Simulation summary

[ωB97X-D3(BJ)] gaseous GeMe3(CH2tBu)⁺, doublet, cation of: trimethyl(neopentyl)germane: shortest central atom–ligand distance d(Ge–C) = 1.927 Å, maximum Ge–C distance (central atom to ligand) = 2.291 Å, θ_min(C–Ge–C) = 96 deg, maximum bond angle θ(C-Ge-C) = 117 deg
[ωB97X-D3(BJ)] gaseous GeMe3(vinyl), name: trimethyl(vinyl)germane: shortest central atom–ligand distance d(Ge–C) = 1.945 Å, maximum Ge–C distance (central atom to ligand) = 1.953 Å, θ_min(C–Ge–C) = 109 deg, maximum bond angle θ(C-Ge-C) = 110 deg
[ωB97X-D3(BJ)] gaseous GeMe3(OCH2CF3)⁺, doublet, cation of: trimethyl(2,2,2-trifluoroethoxy)germane: shortest central atom–ligand distance d(Ge–C) = 1.916 Å, maximum Ge–C distance (central atom to ligand) = 2.266 Å, distance between the germanium and oxygen atoms = 1.745 Å, θ_min(C–Ge–C) = 97 deg, maximum bond angle θ(C-Ge-C) = 126 deg, smallest angle between Ge–C and Ge–O bonds at the same Ge atom = 98 deg
[ωB97X-D3(BJ)] gaseous GeMe3(StBu)⁻, doublet, anion of: (tert-butanethiolato)trimethylgermane (remark: the ion is at best metastable): shortest central atom–ligand distance d(Ge–C) = 1.990 Å, maximum Ge–C distance (central atom to ligand) = 2.055 Å, distance between the germanium and sulfur atoms = 2.649 Å, θ_min(C–Ge–C) = 99 deg, maximum bond angle θ(C-Ge-C) = 103 deg, smallest angle between Ge–C and Ge–S bonds at the same Ge atom = 89 deg
[PBE0-D3(BJ)] gaseous GeMe3(NHMe): shortest Ge-C distance, centre to ligand = 1.944 Å, d_max(Ge-C), center to ligand = 1.956 Å, central-atom-to-ligand Ge-N distance = 1.847 Å, IAO atomic charge at the Ge centre = 1.12 e, q(Ge) of the central atom from Bader analysis = 1.76 e
[PBE0-D3(BJ)] gaseous GeMe3(NC4H8), NC4H8: pyrrolidino: shortest Ge-C distance, centre to ligand = 1.944 Å, d_max(Ge-C), center to ligand = 1.956 Å, central-atom-to-ligand Ge-N distance = 1.848 Å, IAO atomic charge at the Ge centre = 1.11 e, q(Ge) of the central atom from Bader analysis = 1.75 e